BrF2Rb (R-3m), -0.75% isotropic strain within the (0001) plane / GGA-PBEsol / mean atomic volume 26.8 Å³/atom